Calculated properties

HSE gives K2LiScBr6 in P4/mbm (remark: doubtful: it includes the strain energy of another functional's geometry) an energy relative to the I4/m order of 49.22 meV/atom.